Calculated properties

[DFT-r2SCAN] Na3VO4 [P63mc]: volume = 14.9 Å³/atom